First-principles data

PET-OMat-S (machine-learned potential) predicts that hexagonal zinc telluride [P6_3mc] has a single-crystal elastic constant C44 of 17.46 GPa, a Poisson's ratio (Voigt–Reuss–Hill average) of 0.281, a polycrystalline longitudinal sound velocity of 3.558 km/s, a S-wave velocity of the polycrystalline material of 1.966 km/s and a Debye temperature (elastic) of 210.9 K. Experiment gives ZnTe (F-43m) a Poisson's ratio of 0.3 and a longitudinal speed of sound of 3.8 km/s (298 K). Experiment gives ZnTe (zincblende, F-43m) a Debye temperature of 223 K (from elastic constants, low-temperature limit).

Stillinger-Weber (force field) gives HgCd7S6Te2 [P3m1] a single-crystal elastic constant C44 of 29.02 GPa, a Poisson's ratio (Voigt–Reuss–Hill average) of 0.270, a polycrystalline longitudinal sound velocity of 4.211 km/s, a S-wave velocity of the polycrystalline material of 2.365 km/s and a Debye temperature (elastic) of 261.5 K.